First-principles data

Na3CuGeS4 [#5] / rev-vdW-DF2 / formation enthalpy -0.78 eV per atom
Tl3Bi [#166] / r2SCAN / formation enthalpy 0.01 eV per atom
ZrBr2 (zirconium dibromide) [#160] / rev-vdW-DF2 / formation enthalpy -1.36 eV per atom; vs experiment: ZrBr2 (trigonal): formation enthalpy = -404.6 kJ/mol (298 K)
NaLi3Pd2H6 [Pmm2] / r2SCAN / formation enthalpy -0.37 eV per atom
Zr7Zn [#35] / PBEsol / formation enthalpy -0.02 eV per atom
cubic perovskite potassium bismuthate [#221] / r2SCAN / formation enthalpy -1.22 eV per atom
Cs6Ge3Br2Cl10 [Cm] / r2SCAN+rVV10 / formation enthalpy -1.73 eV per atom
LaInTe2 [#166] / r2SCAN+rVV10 / formation enthalpy -1.22 eV per atom